Computed values

rev-vdW-DF2 run on bond-breaking step IrCl3* → IrCl2* + Cl* on zinc-precovered iridium (111), 15.5 Zn nm⁻², simulation cell of 1.03 nm² in the surface plane (remark: this method missed its lab check on clean surfaces' barriers; it may split as it lands) finished: barrier height from the adsorbed reactant to the transition state = 0.14 eV
r2SCAN run on α-calcium difluoride, V(F)-La(Ca) pair, charge 0, atom: F with 3 Ca at 2.39 Å and 1 La at 2.42 Å, 2.4 Å from the defect finished: F Bader charge q (ground state) = -0.84 e, change in F Bader charge relative to the perfect crystal = 0.01 e
PBEsol ΔSCF on r2SCAN+rVV10 geometries run on a-Al2O3 (7.2 OH/nm²), C atom (in a molecule with no bond to the surface; bonded to H, 2 C and Mo; one of 12 alike) of intact adsorbed Mo(C6H6)2, adsorbed at an areal density of 0.90/nm² (remark: its lab check passed, but had no case like this; one small patch, and a learned potential made the glass; the surface is metastable, as it has a lower form) finished: C 1s core-level binding energy (CLBE, from the surface's pre-adsorption vacuum level, aligned to one measured peak) = 289.33 eV
r2SCAN on HSE06 geometries run on monoclinic zirconium(IV) oxide [P21/c, monoclinic], vanadium replacing zirconium, charge 0, spin 1/2, about C1 symmetry, nucleus: O with 1 V at 1.90 Å and 2 Zr at 2.09 to 2.10 Å, 1.9 Å from the atom with the most spin (remark: in a test radical the isotropic part was over 25% off the all-electron value) finished: isotropic ¹⁷O hyperfine constant A_iso = 1.73 MHz, anisotropic ¹⁷O hyperfine coupling constant b (A∥ = a + 2b) = -4.21 MHz
harmonic transition-state theory on RPBE//rev-vdW-DF2 run on the reaction Si2Cl6* → 2 SiCl3* on Co/Si-terminated CoSi(100) precovered with 6.8 Cl per nm², 1.17 nm² cell (remark: the layer rearranges into a higher form than its reference, and a lower one may exist; only an estimate, as no saddle converged; may be too fast, as any rise to the separated fragments isn't counted; the reactant is unbound in this method, so this means little) finished: log10 of the forward rate constant in s⁻¹ at 200 °C = -49.8, log10 of the forward rate constant in s⁻¹ at 300 °C = -39.0, log10 of the forward rate constant in s⁻¹ at 400 °C = -31.5
r2SCAN run on interstitial H in amorphous In-Ga-Mg oxide (In:Ga:Mg = 1:1:1), charge -1, with H bonded to In at 1.86 Å, In at 2.17 Å, In at 2.18 Å, and 2.44 Å from the nearest O (remark: a learned potential made the glass; this method's wavenumbers just missed their lab check) finished: harmonic ν_max of H = 1349 1/cm, Bader net charge on hydrogen = -0.45 e
HISS run on zinc blende gallium monoarsenide, V(Ga)-Be(Ga) pair, total spin moment of 3 μB in the -1 charge state and 2 μB in the -2 charge state, with a metastable structure in the -1 charge state (remark: the spin is unsure; the pair isn't bound at some charges; this method missed its lab check) finished: (-/2-) double acceptor level above the valence band = 0.53 eV, (-/2-) double acceptor level below the conduction band = 1.19 eV
r2SCAN run on amorphous In-Ga-Zn oxide (In:Ga:Zn = 1:4:1), O atom (neighbours Ga at 1.85 Å (which has 5 O), Ga at 1.85 Å (5 O), In at 2.07 Å (5 O); 3.45 Å from the defect) at interstitial H (charge -1; as H on metal; nearest metals In at 1.8 Å, Ga at 2.2 Å, Ga at 2.5 Å, Ga at 2.7 Å and In at 2.8 Å) (remark: such values missed their lab check; a learned potential made the glass; usually not the lowest form at this charge; includes a lasting rearrangement of the glass) finished: ¹⁷O quadrupolar coupling constant C_Q = 4.66 MHz, quadrupolar asymmetry parameter ηQ = 0.62
ωB97M-V/SMD//B3LYP-D4 run on HF-mediated Ge–Si bond scission in the SiGe model cluster GeH2(SiH3)-SiH3 in water, 1 M etchant, no further explicit water, direct path not via an adduct (remark: this method missed its lab check) finished: Gibbs free energy of the reactant complex relative to the separated reactants at 25 °C = 22.3 kJ mol⁻¹, ΔG(separated reactants → TS, 25 °C) for concerted Ge–F formation, Ge–Si cleavage and H transfer = 195.7 kJ mol⁻¹, ΔGPC relative to isolated reactants (T = 25 °C) = -10.7 kJ mol⁻¹
RPBE//r2SCAN+rVV10 run on m-HfO2(-111) chlorinated to 9.2 Cl per nm², reaction Hf(CH3COO)* + 3 Cl* → Hf vacancy + HfCl3(CH3COO)(g) at a top Hf atom (originally bonded to 4 O and 3 Cl), 1.31 nm² slab cell (remark: not checked against measurements; includes the strain of a crowded layer; may include a rearrangement of the surface) finished: energy to desorb the etch product = -0.13 eV
HISS run on H interstitial near the SiO2–Si(111) interface, a-SiO2 at 0.8 Å from interface 2, q = +1 with 1 bonded O, q = -1 with 1 bonded Si, Fermi level at EV(Si), against gas-phase H2 molecules (remark: one site in one model; its rebonding leaves an atom further out short of a bond; not checked against measurements) finished: defect formation energy in charge state 0 = 1.38 eV
r2SCAN+rVV10 run on NH-terminated TiN(111) (1 ML of NH on the sites of the next N layer), C atom (in C4H10AlO; bonded to 3 H and Al) of the adsorbed product of the step N-H* + AlMe2(OiPr) → N-AlMe(OiPr)* + CH4, adsorbed at an areal density of 1.08/nm² (remark: an idealized termination; the product may have lower forms) finished: min. C-H bond distance = 1.09 angstrom, d_max(C–H) = 1.10 angstrom, interatomic distance between bonded C and Al atoms = 1.99 angstrom, height above the topmost non-hydrogen atom of the adsorbate-free surface = 2.8 angstrom